ωB97X-D3(BJ) gives the transition state of the gas-phase ligand exchange SiH2(CH3)(N(CH3)2) + Al(CH3)3 → SiH(CH3)2(N(CH3)2) + AlH(CH3)2 (singlet path) a Al-H distance (forming bond) of 1.68 Å and a Al-H Mayer bond order (forming bond) of 0.42.